{"formula": "surface obtained from clean α-Al2O3(1-102) by exchanging 1.6 O/nm² for 2 F apiece", "case": "periodic surface cell, 1.22 nm² in area", "xc": "r²SCAN+rVV10", "remark": "a rebuilt layer, which a real surface needn't reach; from a provisional projection", "F-Al ICOHP (avg.), added F attached to 2 Al [eV]": -4.91, "mean ICOBI per F–Al bond, added F with 2 Al neighbors": 0.36}